GGA-PBEsol run on Co2Ni2GaSb (space group P-6m2), on the lattice of Co2Au2GaSb finished: theoretical electronic band gap = 0.00 eV
GGA-PBEsol run on LiMnAu2 intermetallic (space group No. 225), noncoplanar tetrahedral spin state (remark: doubtful) finished: energy difference ΔE with respect to the FM-initialised solution = 25.49 meV per Mn atom
GGA-PBEsol run on Cs2AuSb (cesium gold antimonide) (space group No. 63) finished: average volume per atom = 40.4 Å³ per atom
MACE-MPA-0 (machine-learned potential) run on BaCaTi2O6 (barium calcium titanium oxide) (space group No. 38), -3% equibiaxial strain in (010) finished: average volume per atom = 12.1 Å³ per atom
MACE-MPA-0 (machine-learned potential) run on Lu2TiNbO7 (lutetium titanium niobium oxide) (space group No. 8) finished: lowest q = 0 optical phonon frequency ν_opt (minus sign if imaginary) = 82.61 cm⁻¹
WC run on Li2CaNb2O7 (space group I4/mmm) finished: hole effective mass (harmonic mean over directions) = 1.633 m₀
MS-PBEl run on CaIr2In7 intermetallic (space group No. 139) finished: density of states within about 0.2 eV of the Fermi energy = 0.541 states/eV per atom
HSE run on Cd5 S2 Te4 Zn1 (space group No. 8) finished: theoretical smallest direct gap = 1.383 eV